{"compound": "Ba2Au2Sn", "space_group": "Immm", "method": "DFT (r2SCAN)", "volume per atom [A^3/atom]": 30.5}
{"compound": "MgZnHgCl6", "space_group": "Cm", "method": "rVV10", "volume per atom [A^3/atom]": 23.5}
{"compound": "CoPtSi4", "space_group": "P4/mmm", "system": "at 9 GPa", "method": "SevenNet-0 (machine-learned potential)", "remark": "doubtful: it relaxed to a cell whose proportions differ from the given one's by over 8%", "volume per atom [A^3/atom]": 13.7}
{"compound": "LuNi4Ga", "space_group": "F-43m", "method": "r2SCAN+rVV10", "volume per atom [A^3/atom]": 12.9}